DFT results

Within EV93, orthorhombic C6PbSi5 (Pmm2) is found to have a computed Eg^dir of 0.933 eV.